* trigonal Ge4Si3C (P3m1), substitutional tin impurity at the germanium site (SnGe) (site 3 of 4), 1-in-16 replacement: r2SCAN lattice constant a 3.776 Å, c-axis lattice parameter 12.48 Å, ⟨dNN⟩ (dopant site, 4-fold coordination) 2.486 Å, relative change in mean atomic volume 2.068 %
* tetragonal Ga4InN5 (I-4), substitutional selenium impurity at the nitrogen site (SeN) (next to 4 Ga), 1-in-15 replacement: LDA (remark: doubtful: it includes the strain energy of another functional's geometry) ΔE_sub 2.68 eV